Calculated properties

the reaction (CH3)2NNH2* → CH3N(CH2)NH2* + H* on Ir(111) precovered with 1.9 hfac per nm², 1.61 nm² cell, hfac: hexafluoroacetylacetonate by harmonic transition-state theory on RPBE//rev-vdW-DF2 (remark: any barrier to entering the layer is left out; may be too fast, as any rise to the separated fragments isn't counted) -> base-10 logarithm of the reaction probability per incident gas molecule at 300 °C, if not blocked by the layer -11.8
reaction Mo((CH3)3CN)2(N(CH3)2)2* → Mo((CH3)3CN)2(CH3NCH2)(N(CH3)2)* + H* on Mo(321) precovered with 9.0 NH per nm², 1.67 nm² cell by rev-vdW-DF2 (remark: the layer rearranges into a higher form than its reference, and a lower one may exist; the search may have missed a lower arrangement of the layer) -> C-H bond length in the transition state (breaking bond) 1.45 Å, transition-state imaginary-mode wavenumber with immobile slab atoms, sign dropped 891 cm^-1, net Bader charge of the adsorbate at the transition state -0.57 e, ZPE(TS) − ZPE(reactant state) -0.23 eV
zinc-blende GaAs, tantalum replacing gallium (Ta_Ga), net spin 0 μB at charge +2 and 1 μB at charge +1 by HISS -> configuration-coordinate difference ΔQ between the q = +2 and q = +1 equilibrium geometries 1.44 amu^½ Å, largest shift in atomic position between the relaxed +2 and +1 charge states 0.05 Å
bilayer of MoSiGeN4 (N-Ge-N-Mo-N-Si-N from the bottom) on WSi2N4 midway between AbBcBbA BaAcAaB and AbBcBbA CbBaBbC stacking, sites lettered from the bottom, anions in capitals, strained to a common lattice by r2SCAN+rVV10 (remark: not checked against measurements) -> ΔE relative to AbBcBbA BaAcAaB stacking 33.90 meV per unit cell, vdW gap d_vdW (atomic plane to atomic plane) 3.020 Å, potential step (top vacuum minus bottom vacuum) 579.6 mV
IrSi in No. 62, chromium replacing iridium (Cr_Ir) by RPBE on r2SCAN geometries (remark: not checked against measurements) -> defect formation energy of dissolved Cr, chemical potentials fixed by bulk Cr and bulk Ir 0.96 eV
monoclinic HfO2 in No. 14, strontium-nitrogen pair (Sr_Hf–N_O), in its lowest form at each charge by HSE06 (remark: the supercell may bias an open shell's anisotropy; not checked against measurements) -> (+3/+2) charge transition level above the VBM at -1.5% hydrostatic volume change 1.023 eV, (+3/+2) charge transition level above the VBM at +1.5% hydrostatic volume change 1.079 eV, defect level E(+3/+2) − Ev, (001) biaxial strain of -2% 1.034 eV, defect level E(+3/+2) − Ev, (001) biaxial strain of +2% 1.148 eV, defect level E(+3/+2) − Ev, uniaxially stressed along [100] to -1% strain 1.043 eV, defect level E(+3/+2) − Ev, uniaxially stressed along [100] to +1% strain 1.067 eV
bare InP(110), O atom (bonded to C, and to In of the surface) of intact adsorbed HCOOH, coverage 0.68 per nm² by PBEsol ΔSCF on r2SCAN+rVV10 geometries (remark: its lab check passed, but had no case like this; less sure, as electrons probably drifted into a level that the hole pulls down) -> BE(O 1s) relative to E_vac of the surface prior to adsorption (single-line experimental calibration) 537.64 eV
migration of Cl along a Σ3 [1-10](112) symmetric tilt grain boundary in fcc-Rh by RPBE (remark: the same calculation in r2SCAN missed its lab check) -> E(substitutional Cl) − E(most stable Cl state there) 0.00 eV, energy of the Cl–vacancy complex on Rh sites above the most stable Cl configuration there 0.59 eV, ΔE of the Cl interstitial or interstitialcy vs. the most stable Cl configuration there 0.95 eV
Si(OH)3–CH3 + HF (aqueous Si–C cleavage, low-k organosilicate cluster model), 1 further explicit water, etchant at 1 mol/L, associative path by ωB97M-V/SMD//B3LYP-D4 (remark: this method missed its lab check) -> Gibbs energy of activation at 25 °C taken as the largest increase from the reactants or any preceding minimum 163.1 kJ mol⁻¹, log10 of the Eyring rate constant per bond (s⁻¹) at 25 °C and 1 M etchant -15.8, log10 of the bimolecular Eyring rate constant per bond (L mol⁻¹ s⁻¹, 25 °C, dilute limit) -15.8
5-atom Rh cluster on bare hexagonal La2O3(0001), lowest heaped or upright form by r2SCAN+rVV10 -> smallest Rh-Rh separation within the cluster 2.41 Å, shortest interatomic distance to O in the surface 2.06 Å, sum of the Bader charges of the cluster atoms -0.05 e, sum of the Hirshfeld spin moments of the cluster atoms 2.8 μB, binding energy of the cluster to the surface, relative to the free cluster in the same frozen geometry (positive if bound) 5.98 eV
hydroxylated bixbyite In2O3(111), with 3.4 bridging OH per nm², reaction O-GaCl2* + H2O → O-GaCl(OH)* + HCl (co-reactant's ligand exchange; following O-H* + GaCl3 → O-GaCl2* + HCl; the grafted Ga is bonded to one O and one OH of the surface), 1.78 nm² cell by ωB97M-V//r2SCAN+rVV10 (remark: not checked against measurements) -> reactant adsorption energy (negative if bound) -1.08 eV, reaction energy from separated reactants to separated products 0.65 eV, energy of the adsorbed products relative to the separated reactants, before desorption 0.23 eV, energy of desorption of the gaseous product 0.42 eV
Si4O5N2 film on the Si(001) substrate, Si atom (bonded to 2 N at 1.80 to 1.88 Å and 2 Si at 2.40 to 2.51 Å; 1.6 Å from the defect's centre; 1.5 Å into the amorphous Si4O5N2 from the interface) at an N vacancy (charge 0; spin moment 1 μB; 1.6 Å into the amorphous Si4O5N2 from the interface) in a stack by PBEsol ΔSCF on HSE06 geometries (remark: atoms' shifts narrowly missed their lab check; one small model of the interface; the mean of any spin-split line; the carrier is trapped on other atoms nearby; the frozen core made Si's shifts 12% too large in test molecules; includes this model's interface dipole) -> Si 2p core-level shift relative to the mean binding energy inside defect-free Si 2.08 eV
O diffusion along the coincidence interface of Mo(110) with two sheets of graphene, matched at 16:22 surface cells, rotated by 6.2°, graphene strained by -0.1% and -2.6% by RPBE+D4 (remark: the same calculation in r2SCAN missed its lab check; an idealized interface; its electronic state is unsure; its dispersion energy is unsure; the path in the bulk is nearly flat, and its top is unsure) -> activation energy difference relative to bulk diffusion, along the easiest direction 1.37 eV, activation energy in the easiest direction minus the bulk value, plus the segregation energy -2.00 eV
CuAu-ordered Ga0.5Al0.5As, vanadium replacing gallium, an ordered alloy, with the pure elements as reservoirs by r2SCAN with HSE06 band edges (remark: not checked against measurements) -> formation energy with the Fermi level at midgap 0.79 eV, lowest-formation-energy charge state at midgap 0.00 e
MgO in No. 225, vanadium replacing magnesium, in its lowest form at each charge by HSE06 (remark: not checked against measurements) -> relaxation volume in charge state 0 1.8 Å3
atomic N adsorbed on bare tetragonal SrTiO3(001), TiO2-ended, coverage 0.83 per nm² by RPBE-D3//r2SCAN+rVV10 (remark: not checked against measurements; the real surface's reconstruction is left out; a bond of the surface opens) -> adsorption energy E_ads (negative = exothermic) -2.64 eV, adsorption energy E_ads, with ½ E(N2) as the adsorbate reference 2.41 eV
β-Si3N4(0001) with surface densities of 6.0 nm⁻² for NH2 and 6.0 nm⁻² for NH, band of the wag of NH2 bonded to Hf and Si (mixed with the twist of NH2 bonded to Hf and Si; the higher in wavenumber of 2 such; one mode per cell) at the reacting site before the step N-H* + N-Hf(NH2)3* → (N)2Hf(NH2)2* + NH3 (earlier: HfCl4 binds at N-H and loses Cl as HCl, then NH3 replaces the grafted group's Cl with NH2, releasing HCl (three times)), 1.5 nm² cell by rev-vdW-DF2 (remark: such values missed their lab check in r2SCAN+rVV10) -> wave number (harmonic) 949 cm^-1
a Si dangling bond (backed by two Si and one O) near the interface of SiO2 on Si(001), 1.2 Å into the Si from interface 1, total charge +1, reaction: Si-H + H in a bond of the channel → bare Si + H2 by r2SCAN + harmonic transition-state theory (remark: one path at one site in one model; only H's modes are counted; no tunnelling; the same calculation in HSE06 missed its lab check) -> kinetic isotope effect on the reverse rate constant, kH/kD, at 125 °C 2.2, kinetic isotope effect on the reverse rate constant, kH/kD, at 400 °C 2.1
AlH2(acac) adsorbed on Al/Cu-terminated η2-CuAl(001) (axes b < c < a), acac: acetylacetonate by rev-vdW-DF2 -> ΔZPE_ads -0.01 eV, total net Bader charge summed over the adsorbate atoms -1.87 e, work function change upon adsorption at one adsorbate per 1.23 nm² 0.02 eV, highest unscaled harmonic adsorbate frequency ω_max 3064 cm^-1
near-interface O vacancy in HfO2/Ge(001), 2.3 Å into the amorphous HfO2 from interface 2, the lower (001) face of Ge against HfO2, at a site bonded to 3 Hf by HSE06 (remark: one site in one model) -> total spin moment in charge state +2 0.00 μB, shortest Hf···Hf separation across the vacancy, charge state +2 3.83 Å
Zn and Sn co-doped wurtzite GaN (8.33% and 8.33% of cation sites, respectively), stress-free, one quasi-random Ga40Zn4Sn4N48 cell, uniform polarization reversal through the layered hexagonal structure by HSE06 on r2SCAN+rVV10 geometries (remark: not checked against measurements) -> polarization reversal barrier 423.9 meV per formula unit
ordered Hf0.5Zr0.5O2 in No. 7, silver replacing hafnium (Ag_Hf), polar orthorhombic phase, Hf and Zr in alternate (001) planes, charge +1, spin 1, about C1 symmetry, nucleus: O with 1 Ag at 2.06 Å, 1 Hf at 2.20 Å and 2 Zr at 2.20 to 2.34 Å, 2.52 Å from the atom with the most spin by HSE06 (remark: a lower, rearranged state exists) -> ¹⁷O hyperfine coupling (Axx + Ayy + Azz)/3 -11.2 MHz, ¹⁷O dipolar hyperfine coupling T (A∥ = a_iso + 2T) -5.56 MHz, ¹⁷O quadrupole coupling constant -5.32 MHz, quadrupole asymmetry parameter 0.13, spin density integrated over the atom's Voronoi cell 0.084 electrons, s-orbital spin population in the atom's PAW sphere 0.003 electrons
Al3Ni2 in No. 164, gold replacing nickel (Au_Ni), rich limits set by the pure elements or spontaneous vacancies, ignoring other compounds by optB86b-vdW on r2SCAN geometries (remark: not checked against measurements) -> defect formation energy of dissolved Au, Ni-rich chemical potentials, bulk Au reference 0.75 eV, defect formation energy of dissolved Au, Al-rich chemical potentials, bulk Au reference -0.80 eV
rearranged form of amorphous InGaZnO4 with OH, recoil ejection of Zn from the surface, kick along the outward normal to the Zn atom, which has 4 Zn-O bonds to the surface and lies 1.66 Å below the highest atom, 1.16 nm² cell at 0 K, one trajectory after a recoil of 14.99 eV by r2SCAN molecular dynamics (remark: a learned potential made the glass) -> θ of ejected ZnO(OH) (from the normal, on clearing the surface) 29 °, E_trans,∥(ZnO(OH)) on clearing the surface 0.45 eV, internal (rotational + vibrational) kinetic energy of the ejected ZnO(OH) as it comes clear 2.27 eV, kinetic energy of the substrate when the ZnO(OH) group clears the surface 1.89 eV, greatest atomic displacement in the substrate at the instant the recoiling ZnO(OH) escapes 2.17 Å